Simulation summary

formula & space group & case & experimental value & functional & remark & result \\
\hline
In3AlN4 & Cm & - & - & Meep, on r2SCAN with the gap of HSE06 & - & zone efficiency of a planar lens at 532 nm 23.8 % \\
Ca4TeSe3 & R3m & temperature: 300 & - & Boltzmann equation in PET-MAD, on a structure that the potential relaxed and DFT didn't & - & isotropic average of the lattice thermal conductivity κl at 300 K from MLP-based BTE calculations 3.45 W/(m·K); BTE-calculated κ_latt in the direction of easiest heat flow at 300 K (ML interatomic potential) 4.28 W/(m·K); lowest principal lattice thermal conductivity (LTC) at 300 K from a phonon BTE calculation with a machine learning potential (MLP) 1.77 W/(m·K); ratio of largest to smallest principal lattice thermal conductivity at 300 K from the phonon Boltzmann equation with a machine-learnt potential 2.42; mean phonon thermal conductivity κph at 300 K for isotopically pure material (Boltzmann transport, machine-learned force field) 3.53 W/(m·K); mode-averaged relative phonon linewidth ⟨Γ/ω⟩ (MLFF + BTE, 300 K) 1.40 % \\
Nd2Pt2O7 & Fd-3m & temperature: 300, mass of: Pt, mass: 72.6 & - & Boltzmann equation in the hybrid HSE06, with Pt's mass set to 72.6 & - & wave-like tunneling fraction of κL at 300 K from the HSE06 Boltzmann transport equation with one element's atomic mass altered 5.36 %; Γ_4ph/Γ_total of heat-carrying modes (300 K, BTE, HSE06, modified mass for one element) 13.5 %; MFP above which phonons carry half of the heat at 300 K (HSE06 Boltzmann transport, mass of one element altered) 128.7 nm; κ_lat(300 K) along the a axis from the BTE with HSE06 force constants and mass substitution on one element 11.55 W/(m·K); BTE-calculated LTC along the b axis at 300 K using the HSE06 hybrid functional with one element assigned a different mass 11.55 W/(m·K); κph parallel to c at 300 K from the Peierls–Boltzmann equation at the HSE06 level, with one element assigned a different mass 11.55 W/(m·K) \\
bismuth orthoborate (100) & P21/c & - & - & r²SCAN & - & surface energy σ 0.24 J/m2 \\
AgIn2AsS2 & I-4m2 & - & - & r²SCAN & - & volume 25.9 Å³ per atom \\
Y2HfO5 & Pnma & - & - & r²SCAN & without LO-TO splitting & top zone-centre optical mode 669 cm^-1 \\
PHS2 & Pna21 & - & - & r²SCAN & - & shear modulus μ 4 GPa; Young's modulus E 9 GPa \\
NbWSe4 (010) & Pmmn & - & - & r2SCAN+rVV10 & - & work function φ 5.58 eV \\
ScGa2 & Imma & - & - & r²SCAN & - & electrical resistivity of a square nanowire 8 nm wide at 300 K (r2SCAN, with any SOC correction) 29.2 micro-ohm cm; Drude relaxation time at 300 K (r2SCAN, with any spin-orbit correction) 9.8 fs; phonon-limited electrical resistivity at 77 K from the Ziman formula 3.88 micro-ohm cm; unscreened free-carrier plasma energy (r2SCAN meta-GGA, any SOC correction included) 4.36 eV; relative increase in electron-phonon resistivity with temperature at 300 K in r²SCAN (spin-orbit correction included, if any) 0.365 % per K; ratio of worst-direction to best-direction resistivity in r2SCAN, after any SOC correction 1.45 \\
BiMoSbO6 & C2 & - & - & HSE06 & - & volume 14.7 Å³ per atom \\
MgCdZn2S4 & I-42m & - & - & G0W0 from r2SCAN (with r2SCAN's spin-orbit coupling added) & - & computed G0W0+SOC direct band gap 3.70 eV; computed offset of the smallest direct gap above the band gap in G0W0 with SOC 0.00 eV \\
B20 PdAl & - & - & PdAl (rhombohedral, R-3): density = 7.75 g/cm³ (298 K, X-ray density, X-ray diffraction) & r²SCAN & - & mass per unit volume 7.70 g/cc; decomposition energy ΔEd (compound minus competing phases) -92 meV per atom; energy of cohesion 4.77 eV per atom; D(EF) 0.25 per eV per atom \\
Zr5In2C3 & R-3m & - & - & r²SCAN & - & volume 17.4 Å³ per atom \\
In2Te2Se & Cc & - & - & HSE06 & - & heat of formation -0.50 eV per atom \\
Sr2RhO4 & I4/mmm & - & - & r²SCAN & the magnetic order is undecided & maximum local magnetic moment 0.57 μB; μ0M 0.13 T; magnitude of the spin polarization at the Fermi level 91 %; energy of the lowest non-ferromagnetic order relative to the ferromagnetic state 0.0 meV per magnetic atom \\
LuPtF7 & P21/c & - & - & G0W0 from r2SCAN, before the exciton & - & computed QP gap Eg (G₀W₀, no e–h interaction) 6.30 eV \\
Mn12Ge5 & R32 & - & - & r²SCAN & - & energy width of the hyperbolic regime 0.00 eV; C* 4; lightness L* 76; CIELAB a* 1; b* 4; plasma energy (minimum over polarisation directions) 1.58 eV \\
double perovskite barium holmium niobate & - & - & - & r2SCAN0 & - & electronic contribution to the dielectric constant 4.02; frequency of the softest optical mode at the Brillouin-zone center -56 cm^-1; max. Gamma-point phonon frequency (incl. LO/TO splitting) 844 cm^-1 \\
Nb3C (100) & Pmmn & - & - & r²SCAN & - & surface energy σ 2.48 J/m2 \\
BaPd2As2 & P4/mmm & - & - & r2SCAN+rVV10 & - & mass per unit volume 7.62 g/cc; decomposition energy ΔEd (compound minus competing phases) 12 meV per atom; energy of cohesion 4.30 eV per atom; D(EF) 0.28 per eV per atom \\
Y4MnSe7 & Cm & - & - & r²SCAN & - & maximum local magnetic moment 4.41 μB; μ0M 0.00 T; energy of the lowest non-ferromagnetic order relative to the ferromagnetic state -5 meV per magnetic atom \\
Tb7Cu3Te12 & P1 & - & - & r2SCAN+rVV10 & - & volume 30.7 Å³ per atom \\
calcium nitride chloride & R-3m & - & - & r²SCAN & - & magnetic moment per atom 0.00 μB/atom \\
Sr2AuSb & Fm-3m & - & - & HSE06 & - & computed minimum direct band gap 0.98 eV \\
Tb3FeB7 & Cmcm & - & - & r²SCAN & - & volume 11.4 Å³ per atom \\
K2SrCdSb2 & Pmc21 & - & - & r²SCAN & - & volume 33.9 Å³ per atom \\
Tc5Si3 & I4/mcm & - & Tc5Si3 (phase not stated): density = 8.968 g/cm³ (X-ray) & r²SCAN & - & mass per unit volume 8.97 g/cc; decomposition energy ΔEd (compound minus competing phases) 24 meV per atom; energy of cohesion 6.09 eV per atom; D(EF) 0.82 per eV per atom \\
V2F7 & C2/c & - & - & Boltzmann equation in r2SCAN+U & - & mean phonon Γ/ω at 300 K (r2SCAN+U BTE) 8.90 % \\
triclinic Mn4Al11 & - & - & - & r2SCAN, from the optical spectrum & - & plasma frequency of the Drude term 2.45 eV \\
ScVCl6 & P-31c & - & - & r²SCAN & - & mass per unit volume 2.47 g/cc; decomposition energy ΔEd (compound minus competing phases) 9 meV per atom; energy of cohesion 4.09 eV per atom \\
Cu2HgSiTeS3 & Cm & - & - & r²SCAN & - & heat of formation -0.38 eV per atom \\
thallium bismuth selenide & R-3m & temperature: 600, bands: hse06, doping: 19 & - & Boltzmann transport at a constant relaxation time (r2SCAN's bands fitted to HSE06's, with spin-orbit coupling) & - & thermopower at 600 K for 10¹⁹ cm⁻³ hole doping within the constant scattering time approximation 222 μV K⁻¹; m*_cond (10¹⁹ holes/cm³, 600 K) 0.24 m_0; p-type complexity factor Nv*K* at 600 K and p = 10¹⁹ cm⁻³ 1.5; p-type PF_max (600 K, τ = 10 fs) 41.4 μW/(cm K²); peak thermoelectric power factor (PF) for holes along the most favourable axis at 600 K with a constant relaxation time of 10 fs 43.5 μW/(cm K²); p-type power factor anisotropy at 600 K (best-axis peak over worst-axis value at the same doping) 1.2 \\